{"compound": "HfZrS4", "system": "sheet, +2% biaxial strain in its plane", "method": "LAK", "electron affinity [eV]": 5.05}
{"compound": "ordered Mo₀.₅W₀.₅S₂", "system": "nanosheet", "method": "PBE", "electron affinity [eV]": 4.00}